DFT results

Q: What does PBEsol give for As2Ca2Zn (Cmc21)?
A: The formation energy is -0.99 eV per atom.

Task: estimate the rev-vdW-DF2 result for Pt3W (P63/mmc) (remark: doubtful: it includes the strain energy of another functional's geometry).
Answer: formation energy -0.22 eV per atom

Q: What does r²SCAN+rVV10 give for Mo4Re2TaTi (R-3m) (remark: doubtful: it includes the strain energy of another functional's geometry)?
A: The formation energy is -0.19 eV per atom.

Q: What does r²SCAN+D3(BJ) give for P2Se4TiZr3 (Pm)?
A: The formation energy is -1.50 eV per atom.

Q: What does HSE06 give for La6Cd3In (Pmm2)?
A: The formation energy is -0.33 eV per atom.

Q: What does r²SCAN+rVV10 give for HfTiN2 (I41/amd)?
A: The formation energy is -1.98 eV per atom.

Task: estimate the r2SCAN result for InN (P-6m2).
Answer: formation energy 0.48 eV per atom
Experimentally, InN (P63mc) has a formation enthalpy of -4.1 kcal/mol, or -0.0889 eV/atom (298.15 K).

Task: estimate the r2SCAN result for NiPt3Ti (Cm).
Answer: formation energy -0.60 eV per atom

Q: What does r²SCAN+SOC give for CuHf4Zn (P4/mmm)?
A: The formation energy is -0.18 eV per atom.

Task: estimate the MACE-MPA-0 (machine-learned potential) result for AgAsS4Zn (I-4).
Answer: formation energy -0.23 eV per atom

Q: What does PBEsol+D3(BJ) give for HgSeTe2Zn2 (Imm2) (remark: doubtful: it includes the strain energy of another functional's geometry)?
A: The formation energy is -0.29 eV per atom.

Task: estimate the r2SCAN result for C4Nb3Zr (Pm-3m).
Answer: formation energy -0.78 eV per atom

Task: estimate the HSE06 result for CO2 (Ibam) (remark: doubtful: it includes the strain energy of another functional's geometry).
Answer: formation energy -0.72 eV per atom

Q: What does LDA give for AgRh2Zn3 (P4/mmm)?
A: The formation energy is -0.34 eV per atom.

Task: estimate the BLYP result for AuTa (P4/nmm) (remark: doubtful: it relaxed to a cell whose proportions differ from the given one's by over 8%).
Answer: formation energy -0.07 eV per atom

Q: What does RPA@r²SCAN give for MgLaNi2As2 (P-3m1)?
A: The formation energy is -0.83 eV per atom.

Q: What does PET-OMAD-S (machine-learned potential) give for Nb5Zn (P-62m)?
A: The formation energy is 0.23 eV per atom.

Q: What does r2SCAN give for YSeF (Pnma) (remark: doubtful)?
A: The formation energy is -3.22 eV per atom.

Q: What does PET-OMat-S (machine-learned potential) give for HfNiPtZn (F-43m)?
A: The formation energy is -0.66 eV per atom.

Q: What does HSE06 give for FeIr5 (Cmmm)?
A: The formation energy is -0.10 eV per atom.

Q: What does r2SCAN give for AlGa2Sr2 (Immm)?
A: The formation energy is -0.41 eV per atom.

Task: estimate the SG4 result for LiCuS (P-6m2).
Answer: formation energy -0.63 eV per atom

Task: estimate the LDA result for CaHfIr (P4/nmm).
Answer: formation energy -0.58 eV per atom

Task: estimate the r²SCAN+SOC result for HgI6PdTl2 (C2/m).
Answer: formation energy -0.59 eV per atom

Q: What does r²SCAN+SOC give for HfN4TaZr2 (P3m1)?
A: The formation energy is -1.70 eV per atom.

Task: estimate the rSCAN result for HfIrGe (P-6m2).
Answer: formation energy -0.82 eV per atom

Q: What does mBEEF give for CdHfO3 (Cmcm)?
A: The formation energy is -2.66 eV per atom.

Task: estimate the LDA result for AlAu2Mg (P4/mmm).
Answer: formation energy -0.55 eV per atom

Q: What does BEEF-vdW give for AlPtSr2 (R3m)?
A: The formation energy is -0.64 eV per atom.

Q: What does PET-OMat-S (machine-learned potential) give for Al4NiPt2Rh (Cmmm)?
A: The formation energy is -0.89 eV per atom.

Q: What does r2SCAN give for BaPb3S4 (Cmmm)?
A: The formation energy is -1.12 eV per atom.

Q: What does r2SCAN give for PZn2 (Fm-3m)?
A: The formation energy is 0.08 eV per atom.